| Formula | Space group | System | Functional | Remark | Result |
|---|---|---|---|---|---|
| bixbyite In2O3 | - | V(O)–N(O) pair, net spin 0 μB at charge +3 and 1 μB at charge +2, in a metastable form at charge +2 | HISS | one charge is never the lowest (negative U); the pair isn't bound at some charges; such values missed their lab check | vertical optical ionization energy, electron to the conduction band, initial charge state +2 1.21 eV |
| Ir | Fm-3m, #225 | cobalt as a solute on the (111) face, unreconstructed, with the B step (close-packed, with a triangular microfacet), on the vicinal (332) surface with terraces 12.5 Å wide, one Co per 8.1 Å of step, with Co in place of a top-layer Ir atom at the step's foot | r2SCAN+rVV10 on rescaled PBEsol geometries | - | local magnetic moment on Co 2.0 Bohr magnetons |
| amorphous gallium zinc oxide with an atomic Ga:Zn ratio of 2:1 | - | O atom (bonded to 1 Ga and 2 Zn at 1.82 to 2.03 Å), defect-free, quenched sample 6 | r2SCAN with semicore states | such values missed their lab check; a learned potential made the glass | nuclear quadrupole coupling constant C_Q of ¹⁷O 5.33 MHz |
| zircon-type ZrSiO4 | - | N(O)–Al(Si) pair, charge +3, spin 1/2, about C1 symmetry, nucleus: Al with 4 O at 1.70 to 1.81 Å, part of the defect, 2.94 Å from the atom with the most spin | HSE06 hybrid DFT | the isotropic part lacks core polarization | smallest-magnitude principal component of A(²⁷Al) 0.83 MHz; intermediate-magnitude principal value of the ²⁷Al hyperfine tensor -1.16 MHz; principal ²⁷Al hyperfine coupling of largest magnitude -1.27 MHz |
| clean Cu(111) | - | Bi atom (bonded to 3 Cu of the surface) of reacted BiCl3 (split into Bi (on Cu) and 3 × Cl (on Cu)), coverage 1.14 per nm² | r2SCAN ΔSCF on r2SCAN+rVV10 geometries | not checked against measurements; other products may be lower | XPS chemical shift of Bi 4f7/2 vs. Bi bonded to 3 Cl in BiCl3(g) (adsorbate-free surface work function added) -5.63 eV; initial-state Bi 4f7/2 binding energy shift (vs. Bi bound to 3 Cl in gaseous BiCl3, work function of the adsorbate-free surface added) -2.00 eV; final-state (FS) term of the Bi 4f7/2 CLS (ref. Bi bound to 3 Cl in BiCl3 gas, adsorbate-free surface WF added) -3.63 eV |
| nickel silicide NiSi2 | Fm-3m, #225 | one C atom captured by the Ni monovacancy, C next to 4 Si | r2SCAN meta-GGA | - | nearest C–Si separation 1.82 Å; C offset from the closest perfect-lattice Ni position (a vacancy) 1.05 Å |
| gas-phase reaction MoH2Cp2 + cyclo[NHSiH2NHSiH2] → MoH(NHSiH2NHSiH3)Cp2 | - | second reactant: a molecular model of a silazane ring of two Si; surface modeled: silicon nitride | ωB97M-V on a saddle from the learned potential OrbMol-v2 | not checked against measurements; DFT didn't confirm this saddle; a structure keeps a stray imaginary mode | saddle-point electronic energy on the singlet PES relative to the reactant asymptote 162.1 kJ/mol |
| Si3N4 on polar-face Al0.25Ga0.75N | - | N atom (bonded to 2 Al at 1.83 to 1.84 Å and 2 Ga at 1.91 to 2.20 Å; 2.5 Å from the defect's centre; 1.5 Å into the Al0.25Ga0.75N from the interface at the N face (000-1) of Al0.25Ga0.75N) at an N vacancy (charge -1; 3.3 Å into the Al0.25Ga0.75N from the interface at the N face (000-1) of Al0.25Ga0.75N) in a stack | HSE06 hybrid DFT | one small model of the interface | ground-state IAO charge of N -1.02 e |
| clean Co(0001) | - | ordered monolayer of the thiol C18H38S (R-SH → RS* + ½ H2, R = octadecyl), 5.44 molecules per nm², 2 per cell | rev-vdW-DF2 | this kind of calculation missed its lab check | height of the monolayer's topmost atom above that of the uncoated surface, excluding hydrogen atoms 23.5 Å |
| HfZrO4 | Pc | Y on Zr's site next to interstitial H, polar orthorhombic phase, Hf and Zr in alternate (001) planes, charge -1, spin 1/2, about C1 symmetry, nucleus: Zr with 7 O at 2.05 to 2.25 Å, 3.53 Å from the atom with the most spin | r2SCAN on HSE06 geometries | not checked against measurements; this charge is never the stable one | quadrupole interaction constant eQV_zz/h for zirconium-91 -22.5 MHz |
| Ti substituting for In, with H added, near the a-HfO2/a-In2O3 interface | - | 3.0 Å into the amorphous In2O3 from interface 1 | HISS | one site in one model; its depth differs with its charge; not checked against measurements | binding energy of H relative to a free H atom (positive if bound), Fermi level at the VBM of amorphous In2O3 5.94 eV; H binding energy with EF at midgap of a-In2O3 (free-atom reference, positive = bound) 4.46 eV |
| 4H-SiC | - | Cl(C)–As(Si) pair, on the hexagonal site of Si and the quasi-cubic site of C, net spin 1 μB at charge +3 and 0 μB at charge +2 | DD-r2SCAN | the pair isn't bound at some charges | transition level ε(3+/2+) measured from the VBM 1.03 eV; transition level ε(3+/2+) measured down from the CBM 2.47 eV |
| hexagonal La2O3 | - | Co(La), net spin 2 μB at charge -2 and 1 μB at charge -3 | DD-r2SCAN | it has rearranged away from the named sites; a lower electronic state was found; such values missed their lab check | vertical optical ionization energy, electron to the conduction band, initial charge state -3 1.61 eV |
| amorphous indium zinc oxide with an atomic In:Zn ratio of 1:2 | - | O atom (of a hydroxyl; neighbours Zn at 2.05 Å (which has 4 O), Zn at 2.10 Å (5 O), In at 2.30 Å (6 O); H at 0.969 Å; 0.97 Å from the defect) at interstitial H (charge +1; as a hydroxyl; nearest metals Zn at 2.4 Å, Zn at 2.5 Å, Zn at 2.6 Å, Zn at 2.7 Å and In at 2.7 Å), 1 eV broadening, energy scale calibrated to ZnO's measured peak | r2SCAN with half a core hole | not checked against measurements; a learned potential made the glass | oxygen K-edge photoabsorption cross section at peak 1 of 4 1.08 Mb; cross section at the 2nd of 4 maxima in the O K-edge NEXAFS 1.26 Mb; peak absorption cross section σ_peak at the oxygen K edge (3rd peak out of 4) 0.65 Mb; peak absorption cross section σ_peak at the oxygen K edge (4th peak out of 4) 0.62 Mb |
| Ge(111), with one Br on each top Ge atom | - | etch step (*Ge)2GeBr2 + HCl(g) → (*Ge)GeBr2Cl + *GeH (HCl breaking the Ge-Ge back bond; once the site has reacted with 1 Br2), 1.25 nm² cell | r2SCAN+rVV10 | an adsorbed atom starts beneath the surface; includes the strain of a crowded layer; other bonds change too; the saddle covers only a later part of the step | ΔE_ZPE for the forward barrier, taken from the beginning of the path -0.06 eV; ΔZPE of the transition state relative to the separated reactants -0.04 eV |
| niobium nitride Nb2N | P-31m, #162 | migration of the oxygen interstitial, in the fastest direction, within the (001) plane, under 1 bar each of H2O and H2, as if the solution stayed dilute and no compound formed | PBEsol + harmonic transition-state theory on rescaled r2SCAN geometries and vibrations | not checked against measurements; beyond the dilute limit, so only a formal value | common logarithm of the permeability coefficient in atoms per metre per second at 100 °C -3.2; common logarithm of the permeability coefficient in atoms per metre per second at 400 °C 7.2; common logarithm of the permeability coefficient in atoms per metre per second at 800 °C 12.2 |
| molybdenum silicide MoSi2 | I4/mmm, #139 | brittle cleavage along a (001) sheet of P solutes occupying Si lattice sites, C11b structure, 2.44 P per nm² or 1 per 4 primitive cells of the plane, neutral cell, cut between atomic planes 1.33 Å apart, with Si outermost on both sides | r2SCAN meta-GGA | - | unrelaxed separation energy at an opening displacement of 0.25 Å 0.393 J/m²; unrelaxed separation energy at an opening displacement of 0.45 Å 1.008 J/m²; unrelaxed separation energy at an opening displacement of 0.56 Å 1.380 J/m²; unrelaxed separation energy at an opening displacement of 0.65 Å 1.685 J/m²; unrelaxed separation energy at an opening displacement of 0.9 Å 2.484 J/m²; unrelaxed separation energy at an opening displacement of 1.4 Å 3.598 J/m² |
| amorphous In-Ga-Zn oxide (In:Ga:Zn = 2:3:1) | - | O atom (neighbours Ga at 1.87 Å (which has 4 O), In at 2.20 Å (6 O), Zn at 2.22 Å (5 O), In at 2.24 Å (6 O)), defect-free, quenched sample 7 | HSE06 ΔSCF on r2SCAN geometries | not checked against measurements; a learned potential made the glass | O 1s core-level binding energy shift relative to the O average in the defect-free film -0.12 eV |
| amorphous Ga-Zn oxide (Ga:Zn = 1:1) | - | Zn atom (bonded to 4 O; 3.64 Å from the defect) at an O vacancy holding two H (charge +2; as one H on metal and a hydroxyl; the missing O was bonded to 2 Ga and 1 Zn; nearest metals Ga at 1.7 Å, Ga at 1.9 Å, Zn at 2.3 Å, Zn at 2.7 Å and Ga at 3.4 Å) | r2SCAN meta-GGA | not checked against measurements; a learned potential made the glass; without the cell's charged background, about 0.2 eV higher per unit of positive charge; with the core hole its sign may differ | initial-state Zn 1s core-level binding energy shift relative to the Zn average in the defect-free film 0.07 eV; Zn 1s binding energy shift in the initial-state approximation, relative to the same atom without the defect 0.10 eV |
| GaAs (F-43m) with Hf on 1.56% of the Ga sites (3.4×10²⁰ cm⁻³) | - | periodic array of neutral dopants, at the undoped r2SCAN lattice, no spin-orbit coupling | r2SCAN meta-GGA | not checked against measurements; one dopant per cell can't show mixed charge states; dopant states pin the Fermi level, so the carrier count is an estimate | number of free electrons per dopant atom 0.05 |
| tetragonal HfO2 | - | Co(Hf), in the growth that favours it most, with chemical potentials relative to the elements of -1.77 eV for Co and -9.07 eV for Hf | r2SCAN with HSE06 band edges | not checked against measurements | ΔEf(q = 0) with the Fermi energy at the VBM 2.47 eV; ΔEf(q = -1) with the Fermi energy at the VBM 3.96 eV; ΔEf(q = -2) with the Fermi energy at the VBM 6.31 eV; ΔEf(q = -3) with the Fermi energy at the VBM 11.64 eV; ΔEf(q = -4) with the Fermi energy at the VBM 16.53 eV; formation energy for EF in the middle of the band gap -0.06 eV |
| amorphous 3:2:1 indium-gallium-zinc oxide | - | Ga atom (bonded to 4 O; 2.70 Å from the defect) at interstitial H (charge -1; as a hydroxyl; nearest metals Ga at 2.3 Å, Ga at 2.6 Å, Zn at 2.6 Å, Ga at 2.7 Å and In at 2.9 Å) | r2SCAN meta-GGA | not checked against measurements; a learned potential made the glass; it may ionize in a larger cell; metals trap two of the electrons, and in HSE06 such forms are almost never as stable as charge +1; without the cell's charged background, about 0.2 eV higher per unit of positive charge; with the core hole its sign may differ | initial-state Ga 1s core-level binding energy shift relative to the Ga average in the defect-free film 0.27 eV; Ga 1s binding energy shift in the initial-state approximation, relative to the same atom without the defect 0.05 eV |
| clean (2 × 1) Si(001) surface | - | band of the Ge-H stretch of GeH bonded to three Si (one mode per cell) at the reacting site after the step H2O(g) → OH* + H* (at the two atoms of one dimer (bare Si and bare Ge)), 2.4 nm² cell | rev-vdW-DF2 | the product may have lower forms | ν̃_harm 1985 1/cm |
| bare tetragonal SrTiO3(001), SrO-ended | - | ordered monolayer of the amine C18H39N (R-NH2 → RNH2*, R = octadecyl), 4.95 molecules per nm², 3 per cell | rev-vdW-DF2 | not checked against measurements | SAM formation energy per molecule vs the unfunctionalized surface and gas-phase precursor (negative if exothermic) -2.20 eV; ΔE_rxn per unit area (vs uncoated surface + gas, negative if exothermic) -10.9 eV/nm² |
| V_O–2H complex near the interface of SiO2 on the polar Al0.25Ga0.75N faces | - | 1.0 Å into the amorphous SiO2 from interface 1, the metal face, (0001), of Al0.25Ga0.75N against SiO2 | HSE06 hybrid DFT | one site in one model; shallow levels aren't counted; the passivant doesn't stay bonded at the defect; includes a wider rearrangement of the stack | most stable defect charge state with the Fermi energy at the valence-band maximum of Al0.25Ga0.75N 4 e; favored charge state under n-type-limit conditions, EF = EC of Al0.25Ga0.75N 0.00 e |
| V_Ga near the SiO2/(1-100)-oriented GaN interface | - | 4.3 Å into the GaN from interface 2, at a site bonded to 4 N | r2SCAN meta-GGA | one site in one model; a metastable level in HSE06; the defect moves or rebonds away from this site; not converged with the cell's size; the same calculation in HSE06 missed its lab check | trap energy ET − EV for the +3/+2 transition, with respect to the GaN valence band 0.50 eV; trap energy ET − EV for the +2/+1 transition, with respect to the GaN valence band 0.31 eV |
| amorphous 2:1:1 indium-gallium-zinc oxide | - | O atom (bonded to 2 In, 1 Ga and 1 Zn; 3.96 Å from the defect) at interstitial H (charge +1; as a hydroxyl; nearest metals Zn at 2.5 Å, In at 2.6 Å, Zn at 2.7 Å, Ga at 2.9 Å and Zn at 2.9 Å) | HSE06 on r2SCAN geometries | such values missed their lab check; a learned potential made the glass; includes a lasting rearrangement of the glass | nuclear quadrupole coupling constant C_Q of ¹⁷O -3.58 MHz |
| (100)-oriented Si0.5Ge0.5 with a 2×1 surface whose dimer atoms each carry one F | - | etch step F2(g) → F (on a further Si) + F (on the site's neighbour Ge and a further Ge), with the surface's Ge-Ge parted (the first reaction of F2 near the Si-Ge back bond of (*Ge)2(*GeF)SiF), at a site with one Si that starts bonded to F at 1.59, Ge at 2.38, Ge at 2.39 and Ge at 2.46 Å, 1.22 nm² cell | r2SCAN+rVV10 | one random arrangement of the alloy | barrier ZPE correction (referenced to the adsorbed initial state) -0.02 eV; ΔZPE (separated reactants → TS) 0.01 eV; ZPE(adsorbed reactant state) − ZPE(separated reactants) 0.03 eV; change in zero-point energy from the separated reactants to the product 0.04 eV |
| magnesium oxide MgO | - | Sc(Mg)–Al(Mg) pair, charge +1, spin 1/2, about C2v symmetry, nucleus: Sc with 6 O at 2.13 to 2.20 Å, part of the defect and with the most spin | r2SCAN on HSE06 geometries | - | atomic spin population (Voronoi partitioning) 0.601 electrons |
| ZrN(100) surface carrying 4.8 adsorbed fluorine atoms per nm², with no adsorbates beforehand | - | reaction HF(g) → F(surface) + 1/2 H2(g), 0.84 nm² cell | RPBE//r2SCAN+rVV10 | not checked against measurements | mean energy of reaction for building up this coverage from zero -1.92 eV |
| H interstitial near the Si(111) interface with Si3N4 | - | 0.1 Å into the amorphous Si3N4 from interface 2, bonded to 1 N at charge +1, bonded to 1 Si at charge -1 | HSE06 hybrid DFT | one site in one model | net spin moment, q = 0 1 Bohr magnetons; shortest bond length of the H atom, to Si, charge state 0 1.492 Å; intrinsic atomic orbital (IAO) partial charge of H in charge state 0 -0.13 e; maximum Hirshfeld spin moment on a single atom (Si), charge state 0 0.44 Bohr magnetons |
| amorphous 1:2:1 indium-gallium-zinc oxide | - | In atom (bonded to 6 O; 3.90 Å from the defect) at an O vacancy (charge 0; the missing O was bonded to 1 In and 2 Ga; nearest metals Ga at 1.5 Å, Ga at 1.6 Å, In at 2.3 Å, Zn at 2.9 Å and Zn at 2.9 Å) | HSE06 on r2SCAN geometries | such values missed their lab check, which had only other elements; a learned potential made the glass | quadrupole coupling constant C_Q of ¹¹⁵In 131 MHz |